compound & symmetry & functional & result \\
\hline
La$_{8}$CoRh$_{2}$Pt & P2/m & r2SCAN meta-GGA & calculated band-gap energy (incl. SOC) 0.00 eV \\
C$_{2}$H$_{10}$Li$_{2}$N$_{2}$O$_{8}$S$_{2}$ & C2/c & r²SCAN+rVV10 & N–H nearest-neighbor distance 1.03 Å; C–H nearest-neighbor distance 1.09 Å; O–S nearest-neighbor distance 1.46 Å; Li–O nearest-neighbor distance 1.90 Å \\